Calculated properties

The reaction O-H* + MoCl5 → O-MoCl4* + HCl at a full inhibitor layer of pinacolborane (bound by HBpin + H* → BC6H12O2* + H2; 2.8 per nm²), less one molecule per cell, on OH-terminated amorphous SiO2 (4.1 OH nm⁻²) (lateral cell area: 1.45 nm²) was studied in r2SCAN+rVV10 (remark: one patch of a glass that a learned potential made; the slab has a lower form), where its length of the reacting H–Cl bond in the transition-state structure equals 1.43 Å, its length of the reacting Mo–O bond in the transition-state structure equals 1.99 Å, its length of the reacting O–H bond in the transition-state structure equals 1.41 Å and its length of the reacting Mo–Cl bond in the transition-state structure equals 2.71 Å.